Simulation summary

Formula & Symmetry & System & Functional & Remark & Result \\
\hline
MoCo2 & Immm, no. 71 & under biaxial strain of +3% in the (001) plane, other dimensions fixed & r²SCAN & without LO-TO splitting & highest-frequency Γ mode without LO–TO splitting 241 1/cm \\
BaScSe2F & P4/mmm, no. 123 & - & r²SCAN & - & ρ 4.990 g/cm^3; mean distance to the closest neighbouring atom 2.583 angstrom; lattice parameter a 5.358 angstrom; cell length c 4.164 angstrom; average distance from the Se site to its 2 nearest neighbors 2.679 angstrom \\